Crystal & Functional & Remark & Reaction energy (each species adsorbed separately) [eV] \\
\hline
*MoO(CH$_3$)Cl$_2$ + *H → *MoOCl$_2$ + *CH$_4$ on Mo(110) & r2SCAN+rVV10//rev-vdW-DF2 & this method puts whole depositions too far uphill; a bond is so stretched that an adsorbate may be little more than its pieces & 0.50 \\
the reaction cyclo[CH(O)CHCHCHCHCH]* → cyclo[CCHCH(O)CHCHCH]* + H* on Ru(10-15) & rev-vdW-DF2 & not checked against measurements & 0.03 \\